Within rev-vdW-DF2, MoBr2 adsorbed on Si-terminated hexagonal MoSi2(10-11) (remark: this method missed its lab check; some starts fell apart, so it may be short-lived) is found to have a ΔEf (vs. Mo(s), HBr(g), H₂(g)) of -2.21 eV.

Cl_i in a-In-Ga-Zn-O (In:Ga:Zn = 2:1:2) (at a site where it rests at charge -1 as a chloride ion, with Cl bonded to Zn at 2.62 Å, In at 2.62 Å, Zn at 2.83 Å, Zn at 2.83 Å, Fermi level at the conduction band minimum, against ½Cl2) was studied in HISS (remark: a learned potential made the glass; not checked against measurements; one site in one model), where its ΔEf (charge -1) equals -0.60 eV.